| formula | symmetry | system | method | remark | result |
|---|---|---|---|---|---|
| bixbyite In2O3 | Ia-3 | interstitial N, net spin 1 μB at charge +2 and 2 μB at charge +1 | HISS | one vibration describes it poorly; the carrier changes its orbital on the way; the host also self-traps holes; from an extrapolated curve; such barriers missed their lab check, and real ones can be far lower | classical barrier to hole trapping by the defect in charge state +1, from configuration-coordinate curves 0.14 eV; hole capture barrier from Marcus theory (initial charge state +1) 0.05 eV |
| rutile TiO2 | P4_2/mnm, no. 136 | substitutional Os on the Ti site, net spin moment: 1 μB for charge +3, 2 μB for charge +2 | HSE06 | depends on the cell's size; from an extrapolated curve; such barriers missed their lab check, and real ones can be far lower | classical e⁻ capture barrier (CCD curve crossing, q_initial = +3) 0.96 eV |
| hexagonal La2O3 | P-3m1, no. 164 | substitutional Co on the La site, net spin moment: 4 μB for charge 0, 3 μB for charge -1 | HSE06 | the host also self-traps holes; from an extrapolated curve; such barriers missed their lab check, and real ones can be far lower | classical barrier to hole trapping by the defect in charge state -1, from configuration-coordinate curves 0.13 eV |
| 2H-AlN | - | vacancy–Si defect pair (V_N–Si_Al), total magnetization (μB): 1 for q = -1, 0 for q = -2, metastable minimum for q = -2 | r2SCAN | one charge is never the lowest (negative U); a lower electronic state was found; such barriers missed their lab check, and real ones can be far lower | classical e⁻ capture barrier (CCD curve crossing, q_initial = -1) 0.14 eV; Marcus activation energy for electron capture by the defect in charge state -1 0.14 eV |
| 4H-SiC | P6_3mc, no. 186 | F–Si defect pair (F_i–Si_C), at a cubic (k) C lattice site, total spin moment 0 μB in the +3 charge state and 1 μB in the +2 charge state | DD-r2SCAN | one charge is never the lowest (negative U); such barriers missed their lab check, and real ones can be far lower | classical barrier to hole trapping by the defect in charge state +2, from configuration-coordinate curves 0.07 eV |
| monoclinic HfO2 | - | vacancy–W defect pair (V_O–W_Hf), 3-coordinate O site, mean O–Hf bond length 2.08 Å, spin-only moments 1 μB (charge +3) and 2 μB (charge +2) | DD-r2SCAN | the spin is unsure; the pair isn't bound at some charges; from an extrapolated curve; such barriers missed their lab check, and real ones can be far lower | classical e⁻ capture barrier (CCD curve crossing, q_initial = +3) 1.36 eV |
| beta-Ga2O3 | - | H–vacancy defect pair (H_i–V_Ga), Ga site in a shell of 4 O, mean radius 1.84 Å, charge states -1 and -2 with net moments of 1 μB and 0 μB respectively, the -1 state being metastable | r2SCAN | the host also self-traps holes; from an extrapolated curve; such barriers missed their lab check, and real ones can be far lower | classical barrier to hole trapping by the defect in charge state -2, from configuration-coordinate curves 0.01 eV; hole capture barrier from Marcus theory (initial charge state -2) 0.00 eV |
| wurtzite ZnO | - | vacancy–N defect pair (V_Zn–N_O), total magnetization (μB): 1 for q = 0, 2 for q = -1, metastable minimum for q = 0 | DD-r2SCAN | one charge is never the lowest (negative U); may be a broken-symmetry spin state; the carrier's state changes on the way, so the curve is extrapolated; the carrier changes its orbital on the way; from an extrapolated curve; such barriers missed their lab check, and real ones can be far lower | classical e⁻ capture barrier (CCD curve crossing, q_initial = 0) 0.28 eV |
| monoclinic ZrO2 | - | substitutional Se on the O site, 3-coordinate O site, mean O–Zr bond length 2.09 Å, spin-only moments 1 μB (charge +3) and 0 μB (charge +2) | HISS | it has rearranged away from the named sites; one charge is never the lowest (negative U); the host also self-traps holes; such barriers missed their lab check, and real ones can be far lower | classical barrier to hole trapping by the defect in charge state +2, from configuration-coordinate curves 0.16 eV; hole capture barrier from Marcus theory (initial charge state +2) 0.11 eV |
| HfZrO4 | Pc, no. 7 | H–vacancy defect pair (H_i–V_O), O position, neighbour shell 2 Hf + 1 Zr averaging 2.11 Å, spin moment 0 μB at q = +3, 1 μB at q = +2 | HSE06 | one charge is never the lowest (negative U); the pair isn't bound at some charges; the host also self-traps holes; such barriers missed their lab check, and real ones can be far lower | classical barrier to hole trapping by the defect in charge state +2, from configuration-coordinate curves 1.66 eV; hole capture barrier from Marcus theory (initial charge state +2) 1.38 eV |